First-principles data

## alpha-quartz silicon(IV) oxide, point defect Os_Si, charge -1, spin 3/2, about C2 symmetry, nucleus: Os with 4 O at 1.93 to 1.94 Å, part of the defect and with the most spin
DD-PBE0 on HSE06 geometries results
remark: transition-metal guests' couplings missed their lab check; much of the isotropic part may be the PAW potential's error; the PAW potential made test molecules' isotropic parts too large; the orbital term is left out, and may be large; the isotropic part lacks core polarization
¹⁸⁹Os HFC constant a_iso: -463 MHz